{"formula": "a 3-atom Rh cluster on Si(110), with one H on each top Si atom", "case": "lowest form found, including any reaction with the surface", "xc": "r2SCAN+rVV10", "remark": "this method missed its lab check; it reacts with the surface, and a lower structure may well be missing", "binding energy per atom against isolated adatoms (positive if bound) [eV]": 0.70, "energy per atom relative to the bulk metal [eV]": 0.88, "binding energy per atom against free atoms (positive if bound) [eV]": 4.91}
{"formula": "Pd_6 cluster on the clean TiN(100) surface", "case": "lowest-energy structure found, unreacted with the surface", "xc": "r2SCAN+rVV10", "remark": "this method missed its lab check; a larger cell may hold a lower, longer shape; the program warned about an electronic state", "binding energy per atom against isolated adatoms (positive if bound) [eV]": 0.75, "energy to detach one atom as an isolated adatom [eV]": 0.73}